DFT results

Formula, Symmetry, Method, Remark, ΔE_mix vs. F-43m InP and F-43m GaP [meV atom⁻¹]
CuAu-ordered InGaP2, "P-4m2, #115", PBEsol+D3(BJ), doubtful: it includes the strain energy of another functional's geometry, 17.44